monoclinic Cu4SnPbSe6 (space group Cm, No. 8) by HSE06 → ΔHf -0.3 eV atom⁻¹
orthorhombic Cs2NaAlBr3F3 (space group Fmm2, No. 42) by LDA → ΔHf -2.6 eV atom⁻¹
tetragonal Sc2SbSe (space group P4/mmm, No. 123) by LDA → ΔHf -1.4 eV atom⁻¹
tetragonal RuAuZn2 (space group P4/mmm, No. 123) by HSE06 → ΔHf -0.2 eV atom⁻¹
cubic W6PtGa (space group Pm-3, No. 200) by PET-OMat-S (machine-learned potential) → ΔHf 0.0 eV atom⁻¹
monoclinic Ba2InSi3 (space group Cm, No. 8) by rev-vdW-DF2 (remark: doubtful: it includes the strain energy of another functional's geometry) → ΔHf -0.3 eV atom⁻¹
monoclinic Zr3TiAu4Al4 (space group C2/m, No. 12) by r²SCAN → ΔHf -0.6 eV atom⁻¹
Ba4O3F2 (space group C2/m) by PBEsol+D3 → ΔHf -3.3 eV atom⁻¹
orthorhombic Na3TaSe2S2 (space group Fmm2, No. 42) by r²SCAN → ΔHf -1.2 eV atom⁻¹
monoclinic SnHg4Se2Te3 (space group Cm, No. 8) by HSE06 (remark: doubtful: it includes the strain energy of another functional's geometry) → ΔHf -0.2 eV atom⁻¹
Cs2ZnGeCl6 (space group Fm-3m) by r²SCAN (remark: doubtful: the cell's symmetry or starting geometry may have kept it from a lower structure) → ΔHf -1.6 eV atom⁻¹
cubic IrAsTe (space group P213, No. 198) by r²SCAN → ΔHf -0.5 eV atom⁻¹
hexagonal Ba3B2Sn3O12 (space group P-62m, No. 189) by PBEsol → ΔHf -2.3 eV atom⁻¹
monoclinic Al5P2SbAs2 (space group C2, No. 5) by r²SCAN → ΔHf -0.6 eV atom⁻¹
trigonal RbLiZnF6 (space group P312, No. 149) by HSE06 → ΔHf -1.9 eV atom⁻¹
cubic Mn3Ir (space group Pm-3m, No. 221) by optB88-vdW (remark: doubtful: it includes the strain energy of another functional's geometry) → ΔHf -0.1 eV atom⁻¹